Pd5PtSe12 in C2/m by r2SCAN+rVV10 → calculated E_gap with SO coupling 0.00 eV
Ce-Ru-In compound CeRuIn2 in Cmcm by r2SCAN meta-GGA → imaginary dielectric function ε2 (interband only) at 3 eV 14, imaginary dielectric function ε2 (interband only) at 5 eV 10
Fe6Rh5Pd in Immm by r2SCAN meta-GGA → magnetic moment at the Pd site 0.32 Bohr magnetons
EuI2F in P63/mmc by r2SCAN+rVV10 → saturation magnetisation μ_0M_s 0.60 T, spin polarization at EF 77 %
lanthanum magnesium aluminum telluride La2MgAlTe5 in Cmc2_1 by r2SCAN+rVV10 → average Bader charge of La 1.65 e, average Bader charge of Mg 1.63 e, average Bader charge of Al 1.91 e, average Bader charge of Te -1.37 e
Cu2Te2O5Cl2 in P-4 by r2SCAN+U → energy above the hull (EAH) 0.0 meV/atom, crystallographic density Dx 4.72 g/cm^3, heat of formation with spin-orbit effects included -1.001 eV per atom
Sc-Ir-In compound Sc6IrIn5 in Immm by r2SCAN meta-GGA → elastic stiffness constant C44 56.3 GPa, elastic stiffness constant C55 44.3 GPa, elastic stiffness constant C66 59.3 GPa
Pd-Pt-Zn compound Pd5Pt2Zn in Pbam by r2SCAN meta-GGA → plasma energy 4.36 eV, √⟨v_F²⟩ 2.89 ×10⁵ m/s, product of resistivity and mean free path 9.35 ×10⁻¹⁶ Ω m², smallest intraband plasma frequency 4.08 eV, maximum plasma frequency 4.79 eV, ρλ product along the best axis 8.29 ×10⁻¹⁶ Ω m²
CsTlIrF6 in P312 by HSE06 hybrid DFT → calculated smallest valence-to-conduction band separation at the same k-point 1.95 eV
Ir5Zn in P4/mmm by r2SCAN meta-GGA → incompressibility 303 GPa
Fr2RbGdCl6 in Fm-3m by r2SCAN+rVV10 → saturation magnetisation μ_0M_s 0.22 T
rhodium zinc indium boride Rh5Zn2InB2 in P4/mbm by r2SCAN meta-GGA → unscreened Drude plasma frequency ħω_p 4.15 eV, smallest principal value of unscreened ħω_p 3.16 eV, lowest plasmon frequency 15.45 eV, solar absorptance αs (opaque) 44 %, daylight transmittance of a 10 nm film 27 %, spectral width of the hyperbolic regime 0.00 eV